First-principles data

formula & space group & system & method & result \\
\hline
NbGaSi & Fdd2, no. 43 & (010)-oriented surface & DFT (r2SCAN) & vacuum work function 3.76 eV \\
Ba$_{2}$Cd$_{6}$In & P-3m1, no. 164 & - & r²SCAN+rVV10 & bulk elastic modulus 41 GPa \\
La$_{3}$Si$_{2}$O & P-1, no. 2 & (100)-oriented surface & r²SCAN+rVV10 & vacuum work function 2.10 eV \\
Y3Si6N11 & P4bm & - & DFT (r2SCAN) & bulk elastic modulus 153 GPa \\